Computed values

the hafnium zirconium nitride HfZrN (Pmn21) was studied in DFT (PBEsol), where its incompressibility equals 192 GPa. BaCuYSe3 (P21/m) was studied in DFT (PBEsol), where its incompressibility equals 49 GPa. TiTaInC (P63mc) was studied in PET-OMat-S (machine-learned potential), where its incompressibility equals 141 GPa. Within DFT (PBEsol), TaTiMo10 (P-1) is found to have an incompressibility of 260 GPa. Within DFT (PBEsol), ordered HfTa0.5Nb0.5Ge (Immm) is found to have an incompressibility of 164 GPa. intermetallic LaPdAl (P-6m2) was studied in MACE-MPA-0 (machine-learned potential), where its incompressibility equals 64 GPa. Within DFT-LDA, KGaSiS4 (I-4) is found to have an incompressibility of 29 GPa. ordered LiInS0.5Te1.5 (C2) was studied in DFT (PBEsol), where its incompressibility equals 29 GPa. Within DFT (PBEsol), SrMgS2O8 (R-3) is found to have an incompressibility of 60 GPa. ordered LuIn0.5Ga0.5N2 (Amm2) was studied in DFT-LDA, where its incompressibility equals 147 GPa. Within HSE06 hybrid DFT, TiIrPtAu (Pmmm) is found to have an incompressibility of 254 GPa. KRbCaZn2Se4 (Cm) was studied in SevenNet-l3i5+D3(BJ) (machine-learned potential), where its incompressibility equals 27 GPa.